Computed values

Within r²SCAN, Sc₃OsC₄ [Immm] is found to have a shear modulus G of 127 GPa, a Young's modulus (Y) of 316 GPa, a Poisson's ratio of 0.24, a density of 6.72 g/cm^3, a hydrostatic bulk modulus of 197 GPa and an A_U of 0.28.
thallium chloride (TlCl) [Cmcm] was studied in r²SCAN+rVV10, where its shear modulus G equals 8.3 GPa, its Young's modulus (Y) equals 22.4 GPa, its Poisson's ratio equals 0.35, its density equals 6.78 g/cm^3, its hydrostatic bulk modulus equals 23.8 GPa and its A_U equals 3.6. Measurements on TlCl (Pm-3m) find a shear modulus of 9.2 GPa, a Young's modulus of 24 GPa and a Poisson's ratio of 0.33. Measurements on TlCl (cubic, Pm-3m) find a density of 7 g/cm³ (293 K) and a bulk modulus of 23.6 GPa (single crystal, 293 K, from single-crystal elastic constants).
Within r²SCAN, ZrNb₃C₄ [R3̄m] is found to have a shear modulus G of 205 GPa, a Young's modulus (Y) of 498 GPa, a Poisson's ratio of 0.21, a density of 7.44 g/cm^3, a hydrostatic bulk modulus of 291 GPa and an A_U of 0.14.
Within r²SCAN, Eu(SeO₃)Cl [Pnma] is found to have a shear modulus G of 16.4 GPa, a Young's modulus (Y) of 43.1 GPa, a Poisson's ratio of 0.31, a density of 4.49 g/cm^3, a hydrostatic bulk modulus of 31.1 GPa and an A_U of 8.0.
Within r²SCAN, Rh₂PdGa₃ [P4/mmm] is found to have a shear modulus G of 51.0 GPa, a Young's modulus (Y) of 140 GPa, a Poisson's ratio of 0.37, a density of 10.4 g/cm^3, a hydrostatic bulk modulus of 186 GPa and an A_U of 1.5.
Within r²SCAN, FeNiPd4 [Cmmm] is found to have a shear modulus G of 70.4 GPa, a Young's modulus (Y) of 187 GPa, a Poisson's ratio of 0.33, a density of 10.8 g/cm^3, a hydrostatic bulk modulus of 185 GPa and an A_U of 0.82.
Cs₂TlFeF₆ [Fm3̄m] was studied in r²SCAN+U, where its shear modulus G equals 15.5 GPa, its Young's modulus (Y) equals 41.3 GPa, its Poisson's ratio equals 0.33, its density equals 5.41 g/cm^3, its hydrostatic bulk modulus equals 40.5 GPa and its A_U equals 1.0.
Within r²SCAN, Ba₃Ca [Immm] is found to have a shear modulus G of 6.6 GPa, a Young's modulus (Y) of 16.2 GPa, a Poisson's ratio of 0.23, a density of 3.12 g/cm^3, a hydrostatic bulk modulus of 10.1 GPa and an A_U of 1.8.
Ti₃Co₄Cu [R3̄m] was studied in r²SCAN, where its shear modulus G equals 80.2 GPa, its Young's modulus (Y) equals 207 GPa, its Poisson's ratio equals 0.29, its density equals 7.35 g/cm^3, its hydrostatic bulk modulus equals 167 GPa and its A_U equals 0.23.
BaMn(PO₄)F₂ [P2₁/c] was studied in r²SCAN+U, where its shear modulus G equals 25.5 GPa, its Young's modulus (Y) equals 68.8 GPa, its Poisson's ratio equals 0.35, its density equals 4.56 g/cm^3, its hydrostatic bulk modulus equals 67.0 GPa and its A_U equals 5.7.
Within r²SCAN+rVV10, Ag₂Bi₂Al₂S₃Cl₈ [P6̄2c] is found to have a shear modulus G of 8.9 GPa, a Young's modulus (Y) of 23.8 GPa, a Poisson's ratio of 0.34, a density of 3.91 g/cm^3, a hydrostatic bulk modulus of 24.0 GPa and an A_U of 0.90.
NdRh₄B₄ [P4₂/nmc] was studied in r²SCAN, where its shear modulus G equals 102 GPa, its Young's modulus (Y) equals 267 GPa, its Poisson's ratio equals 0.31, its density equals 9.29 g/cm^3, its hydrostatic bulk modulus equals 237 GPa and its A_U equals 0.43.
Within r²SCAN, Y₂Pt₆Ga [C2/m] is found to have a shear modulus G of 54.6 GPa, a Young's modulus (Y) of 148 GPa, a Poisson's ratio of 0.35, a density of 14.5 g/cm^3, a hydrostatic bulk modulus of 168 GPa and an A_U of 0.98.
C₁₀H₆Cd₂O₁₀ [C2/c] was studied in r²SCAN+rVV10, where its shear modulus G equals 19.2 GPa, its Young's modulus (Y) equals 49.5 GPa, its Poisson's ratio equals 0.29, its density equals 3.05 g/cm^3, its hydrostatic bulk modulus equals 34.7 GPa and its A_U equals 2.3.
Within r²SCAN, Ba₃Pt₇Ag₂ [R3̄m] is found to have a shear modulus G of 42.0 GPa, a Young's modulus (Y) of 113 GPa, a Poisson's ratio of 0.34, a density of 13.3 g/cm^3, a hydrostatic bulk modulus of 118 GPa and an A_U of 0.15.
Ba₂MgAu₄Si₃ [P4̄m2] was studied in r²SCAN, where its shear modulus G equals 34.1 GPa, its Young's modulus (Y) equals 89.3 GPa, its Poisson's ratio equals 0.31, its density equals 8.88 g/cm^3, its hydrostatic bulk modulus equals 78.0 GPa and its A_U equals 0.37.